Calculated properties

crystal, case, functional, remark, mean oxygen-aluminum bond length to the surface [Å], mean net Bader charge of the largest adsorbed fragment per molecule [e], "inhibitor-induced change in the dipole moment of the cell, relative to the uninhibited surface, positive if its positive end points away from the surface [e Å]"
amorphous Al2O3 surface bearing 7.2 OH groups per nm², "inhibitor layer of benzoic acid (bound by PhCOOH + OH* → C7H5O2* + H2O), 1.11 nm² cell, 0.9 molecules per nm²", r²SCAN+rVV10, one patch of a glass that a learned potential made; the slab has a lower form, 2.01, -0.89, 0.47